| Crystal | System | Theory | Remark | Result |
|---|---|---|---|---|
| W (110), bare | reaction HfCp(NMe2)3 → Hf(C5H5)(NMe2)2* + NMe2* (HfCp(NMe2)3 = (cyclopentadienyl)tris(dimethylamido)hafnium) at a full inhibitor layer of diethyl sulfide (bound by Et2S → C2H5S* + C2H5*; 2.7 per nm²), supercell area 1.48 nm², p<sub>gas</sub> = 10 Pa | transition-state theory on r2SCAN+rVV10 | not checked against measurements; from a constrained structure, not a true saddle; the inhibitors move aside, over an unknown barrier; with estimated vibrations | log10 of the prefactor of the reaction from the adsorbed state in s⁻¹ at 250 °C 8.2; log k (base 10, k in s⁻¹) for the surface reaction from the adsorbed state at 250 °C -16.7 |
| a-SiO<sub>2</sub> with an OH site density of 4.1 sites/nm² | reaction O-H* + MoCl5 → O-MoCl4* + HCl at a full inhibitor layer of 1,2,4-triazole (bound by triazole + OH* → C2H2N3* + H2O; 3.4 per nm²), less one molecule per cell,, supercell area 1.45 nm², p<sub>gas</sub> = 10 Pa | transition-state theory on r2SCAN+rVV10 | not checked against measurements; one patch of a glass that a learned potential made; the slab has a lower form; with estimated vibrations | log10 of the prefactor of the reaction from the adsorbed state in s⁻¹ at 400 °C 13.2 |
| clean (100) surface of TiN | reaction [C4H7O]* + Hf(NMe2)4 → NMe2* + [C4H7O]Hf(NMe2)3* (Hf(NMe2)4 = tetrakis(dimethylamido)hafnium) at a full inhibitor layer of butanal (bound by butanal → C4H7O* + ½ H2; 5.6 per nm²), less one molecule per cell,, supercell area 1.78 nm², p<sub>gas</sub> = 10 Pa | transition-state theory on r2SCAN+rVV10 | not checked against measurements; an unconfirmed saddle; with estimated vibrations | log10 of the prefactor of the reaction from the adsorbed state in s⁻¹ at 250 °C 7.8; log k (base 10, k in s⁻¹) for the surface reaction from the adsorbed state at 250 °C -6.9 |
| a-Al<sub>2</sub>O<sub>3</sub> with an OH site density of 7.2 sites/nm² | reaction [C4H12NSi]* + Mo(C6H6)2 → [C4H12NSi]Mo(C6H6)* + C6H6 at a full inhibitor layer of bis(dimethylamino)dimethylsilane (bound by SiMe2(NMe2)2 + H* → SiC4H12N* + C2H7N; 1.8 per nm²), less one molecule per cell,, supercell area 1.11 nm², p<sub>gas</sub> = 10 Pa | transition-state theory on r2SCAN+rVV10 | not checked against measurements; an unconfirmed saddle; one patch of a glass that a learned potential made; the slab has a lower form; with estimated vibrations | log10 of the prefactor of the reaction from the adsorbed state in s⁻¹ at 250 °C 13.5; log k (base 10, k in s⁻¹) for the surface reaction from the adsorbed state at 250 °C -15.1 |
| Ru (0001), bare | reaction [C4H10O3P]H* + Ru(EtCp)(dmpd) → [C4H10O3P]Ru(EtCp)* + Hdmpd (Ru(EtCp)(dmpd) = (2,4-dimethylpentadienyl)(ethylcyclopentadienyl)ruthenium) at a full inhibitor layer of butylphosphonic acid (bound by BuPO3H2 → PC4H10O3* + ½ H2; 5.7 per nm²), less one molecule per cell,, supercell area 1.57 nm², p<sub>gas</sub> = 10 Pa | transition-state theory on r2SCAN+rVV10 | not checked against measurements; from a constrained structure, not a true saddle; the reference layer relaxed to a lower form; with estimated vibrations | log10 of the prefactor of the reaction from the adsorbed state in s⁻¹ at 250 °C 14.0; log k (base 10, k in s⁻¹) for the surface reaction from the adsorbed state at 250 °C -26.8 |
| Cu (111), bare | reaction toluidine → C7H8N* + H* (by N-H scission; toluidine = p-toluidine), supercell area 0.88 nm², p<sub>gas</sub> = 10 Pa | transition-state theory on r2SCAN+rVV10 | this method missed its lab check on sticking probabilities | log10 of the prefactor of the reaction from the adsorbed state in s⁻¹ at 250 °C 12.6; log k (base 10, k in s⁻¹) for the surface reaction from the adsorbed state at 250 °C 1.9 |
| amorphous Si<sub>3</sub>N<sub>4</sub> surface with 4.3 NH<sub>2</sub> nm⁻² and 4.3 NH nm⁻² | reaction Ru(tmm)(CO)3 → Ru(tmm)(CO)2* + CO (Ru(tmm)(CO)3 = tricarbonyl(trimethylenemethane)ruthenium) at a full inhibitor layer of butanoic acid (bound by nPrCOOH + NH2* → C4H7O2* + NH3; 4.3 per nm²), supercell area 1.16 nm², p<sub>gas</sub> = 10 Pa | transition-state theory on r2SCAN+rVV10 | not checked against measurements; from a constrained structure, not a true saddle; its edge-sharing tetrahedra may be unusually reactive; one patch of a glass that a learned potential made; the slab has a lower form; with estimated vibrations | log10 of the prefactor of the reaction from the adsorbed state in s⁻¹ at 250 °C 13.5; log k (base 10, k in s⁻¹) for the surface reaction from the adsorbed state at 250 °C -20.4 |
| a-HfO<sub>2</sub> with an OH site density of 6.7 sites/nm² | reaction MoCl5 → MoCl4* + Cl* at a full inhibitor layer of (dimethylamino)trimethylsilane (bound by SiMe3(NMe2) + H* → SiC3H9* + C2H7N; 2.5 per nm²), less one molecule per cell,, supercell area 1.19 nm², p<sub>gas</sub> = 10 Pa | transition-state theory on r2SCAN+rVV10 | not checked against measurements; one patch of a glass that a learned potential made; with estimated vibrations | log10 of the prefactor of the reaction from the adsorbed state in s⁻¹ at 400 °C 13.2; log k (base 10, k in s⁻¹) for the surface reaction from the adsorbed state at 400 °C -0.4 |
| Mo (110), bare | reaction MoOF4 → MoF4* + O* at a full inhibitor layer of acetylacetone (enol) (bound by Hacac → C5H7O2* + ½ H2; 3.3 per nm²), supercell area 1.54 nm², p<sub>gas</sub> = 10 Pa | transition-state theory on r2SCAN+rVV10 | not checked against measurements; each molecule is taken to wait as the bound ion; from a constrained structure, not a true saddle; the adsorbed precursor is ionized, so this holds only at about one per cell; with estimated vibrations | log10 of the prefactor of the reaction from the adsorbed state in s⁻¹ at 400 °C 12.0; log k (base 10, k in s⁻¹) for the surface reaction from the adsorbed state at 400 °C 3.8 |